First-principles data

With optB88-vdW, we obtain for ordered Cs0.5Li0.5F (P4/mmm) (remark: doubtful: the cell and its end members may not have kept one structure) an excess enthalpy over a mechanical mixture of Fm-3m LiF and Fm-3m CsF of 528.7 meV/atom.